Computed values

Formula & Symmetry & System & Theory & Remark & Result \\
\hline
ScCd4 & I4/m & -2% uniaxial strain along [001] & AM05 & doubtful: it includes the strain energy of another functional's geometry & strain energy 2.759 meV per atom \\
hexagonal-diamond Ge & - & +0.5% uniaxial strain along [11-20] & DFT-PBEsol & - & strain energy 0.198 meV per atom; applied uniaxial stress (σ > 0 for tension) 0.629 GPa \\
WMo$_{2}$Si$_{6}$ & C222, No. 21 & +3% biaxial strain in the (010) plane, other dimensions held & DFT-PBEsol & - & strain energy 38.98 meV per atom; mean biaxial stress (tension positive) 14.92 GPa \\
B20 CoSi & P2$_{1}$3, No. 198 & +1.5% shear strain between [001] and [110] & DFT-PBE & - & strain energy 0.915 meV per atom; shear stress 1.806 GPa \\
zincite (ZnO) & - & -2% uniaxial strain along [0001] & Tersoff (force field) & - & strain energy 2.184 meV per atom; applied uniaxial stress (σ > 0 for tension) -2.952 GPa \\
ordered Mg$_{0.5}$Zn$_{0.5}$O & R$\bar{3}$m, No. 166 & +1% biaxial strain in the (0001) plane & DFT-PBEsol & - & strain energy 1.968 meV per atom; mean biaxial stress (tension positive) 3.473 GPa \\
ordered RuGe$_{0.75}$Si$_{0.25}$ & R3, No. 146 & -2.25% biaxial strain in the (0001) plane, other dimensions held & DFT-PBEsol & - & strain energy 24.05 meV per atom; mean biaxial stress (tension positive) -12.60 GPa \\
Zn$_{3}$STe$_{2}$ & Cm, No. 8 & +3% biaxial strain in the (010) plane & Stillinger-Weber (force field) & - & strain energy 18.05 meV per atom; mean biaxial stress (tension positive) 3.613 GPa \\
ordered ZnTe$_{0.5}$Se$_{0.5}$ & P$\bar{4}$m2, No. 115 & +0.5% biaxial strain in the (100) plane & PET-MAD-S 1.6 (machine-learned potential) & - & strain energy 0.380 meV per atom; mean biaxial stress (tension positive) 0.495 GPa \\
IrMoO$_{5}$ & Amm2, No. 38 & +1.6% biaxial strain in the (001) plane, other dimensions held & DFT-PBEsol & doubtful & strain energy 11.31 meV per atom \\
AlGaHfMoO8 & Cm & -1.2% biaxial strain in the (010) plane & PET-MAD-S 1.6 (machine-learned potential) & - & strain energy 3.778 meV per atom; mean biaxial stress (tension positive) -4.151 GPa \\
ScNbNi2 & Pm & +2.4% uniaxial strain along [100], other dimensions held & PET-OMat-S (machine-learned potential) & - & strain energy 3.859 meV per atom; applied uniaxial stress (σ > 0 for tension) 3.137 GPa \\
Ti & Fm-3m & +1.6% uniaxial strain along [110] & spline MEAM (force field) & - & strain energy 1.421 meV per atom; applied uniaxial stress (σ > 0 for tension) 1.552 GPa \\
InVO$_{3}$ & R3c, No. 161 & -3.6% uniaxial strain along [0001], other dimensions held & DFT-PBEsol & doubtful & strain energy 8.677 meV per atom \\
CaCdF4 & P4/mmm & +1.6% biaxial strain in the (100) plane & PET-OMAD-S+D3(BJ) (machine-learned potential) & - & strain energy 2.889 meV per atom; mean biaxial stress (tension positive) 2.194 GPa \\
KCu$_{2}$NbSe$_{4}$ & Ama2, No. 40 & -2.4% biaxial strain in the (001) plane, other dimensions held & MACE-MPA-0 (machine-learned potential) & - & strain energy 3.638 meV per atom; mean biaxial stress (tension positive) -0.989 GPa \\
Ruddlesden-Popper Sr$_{2}$SnO$_{4}$ & I4/mmm, No. 139 & +1.6% biaxial strain in the (110) plane & DFT (r2SCAN) & - & strain energy 5.249 meV per atom; mean biaxial stress (tension positive) 3.658 GPa \\
Hf$_{2}$Ta$_{2}$NbC$_{5}$ & R$\bar{3}$m, No. 166 & -2% biaxial strain in the (0001) plane & SevenNet-l3i5 (machine-learned potential) & - & strain energy 14.90 meV per atom; mean biaxial stress (tension positive) -10.33 GPa \\
CaF2-type NiSi$_{2}$ & - & +3.6% uniaxial strain along [001] & GFN1-xTB (tight binding) & - & strain energy -1.516 meV per atom; applied uniaxial stress (σ > 0 for tension) -0.504 GPa \\
ordered Sn$_{0.25}$Ge$_{0.75}$ & P$\bar{4}$m2, No. 115 & +2% biaxial strain in the (100) plane & PET-OMAD-S (machine-learned potential) & - & strain energy 6.628 meV per atom; mean biaxial stress (tension positive) 2.061 GPa \\
spinel-type Fe$_{2}$AlO$_{4}$ & - & -1.5% biaxial strain in the (111) plane & CHGNet 0.3.0 (machine-learned potential) & doubtful: the cells may differ in a second way, such as a distortion that only some of them made, so their differences needn't come from the stated change & strain energy -1.755 meV per atom; mean biaxial stress (tension positive) -2.637 GPa \\
gamma-TiAl & P4/mmm & +2.4% biaxial strain in the (100) plane, other dimensions held & MACE-MPA-0 (machine-learned potential) & - & strain energy 16.34 meV per atom; mean biaxial stress (tension positive) 6.370 GPa \\
FeCoB$_{2}$ & Pmn2$_{1}$, No. 31 & +2% biaxial strain in the (001) plane & PET-OMat-S (machine-learned potential) & - & strain energy 8.849 meV per atom; mean biaxial stress (tension positive) 8.769 GPa \\
ordered Hf$_{0.75}$Zr$_{0.25}$O$_{2}$ & Amm2, No. 38 & -0.8% biaxial strain in the (100) plane & PET-OMAD-S+D3(BJ) (machine-learned potential) & - & strain energy 1.325 meV per atom; mean biaxial stress (tension positive) -2.589 GPa \\